DFT results

BaCaGa2Si2 (P63/mmc)
functional: r2SCAN
bulk modulus: 57 GPa

CrNiP (#189)
functional: r2SCAN
bulk modulus: 164 GPa

ordered Mg2Sn0.75Si0.25 (#221)
functional: r2SCAN
bulk modulus: 49 GPa

Nb2PdTa8 (#12)
functional: r2SCAN
bulk modulus: 201 GPa

ordered Ta0.125Nb0.875 (#139)
functional: r2SCAN
bulk modulus: 178 GPa

La3Sb2Y (#71)
functional: r2SCAN+rVV10
bulk modulus: 56 GPa

TaNi8 (I4/mmm)
functional: r2SCAN
bulk modulus: 228 GPa

GeLa3Se2 (#71)
functional: r2SCAN+rVV10
bulk modulus: 69 GPa

O7PVZn2 (#8)
functional: r2SCAN
bulk modulus: 121 GPa

ordered Zr0.25Ti0.75Sb0.5P0.5 (#156)
functional: r2SCAN
bulk modulus: 120 GPa

DyTiGe (P4/nmm)
functional: r2SCAN
bulk modulus: 93 GPa

TiPt3Al (C2/c)
functional: r2SCAN
bulk modulus: 219 GPa

Sc4Rh2ZnGa (R-3m)
functional: r2SCAN
bulk modulus: 115 GPa

TbFe2Al10 (Cmcm)
functional: r2SCAN
bulk modulus: 103 GPa

AsFeMg2O6 (#146)
functional: r2SCAN+U
bulk modulus: 186 GPa

Mn3O24P6W (#146)
functional: r2SCAN+U
bulk modulus: 73 GPa

La6Ni6P17 (I-43m)
functional: r2SCAN
bulk modulus: 106 GPa

AlCoFeTi (#216)
functional: r2SCAN
bulk modulus: 207 GPa

MgSiF6 (R-3)
functional: r2SCAN
bulk modulus: 32 GPa

AlCaLiN2 (#14)
functional: r2SCAN
bulk modulus: 118 GPa

Ag7Mg2Sr3 (#166)
functional: r2SCAN
bulk modulus: 51 GPa

Hf5N5Zr (#12)
functional: r2SCAN
bulk modulus: 247 GPa

Mo3PtV4 (#123)
functional: r2SCAN
bulk modulus: 244 GPa

Ag3In8Zn (#221)
functional: r2SCAN
bulk modulus: 53 GPa

HgK6S4 (#186)
functional: r2SCAN+rVV10
bulk modulus: 25 GPa

Mg3Pd3Al (R-3m)
functional: r2SCAN
bulk modulus: 97 GPa

La4N2Se2Te (#12)
functional: r2SCAN+rVV10
bulk modulus: 43 GPa

Fe3(BO3)F3 (P63/m)
functional: r2SCAN+U
bulk modulus: 103 GPa

SrAg4Si2 (Cmmm)
functional: r2SCAN
bulk modulus: 82 GPa

Co12Si7Y2 (#174)
functional: r2SCAN
bulk modulus: 179 GPa

ordered Cd0.5Zn0.5SiP2 (#82)
functional: r2SCAN
bulk modulus: 88 GPa

CNSc4Sn2 (#164)
functional: r2SCAN
bulk modulus: 108 GPa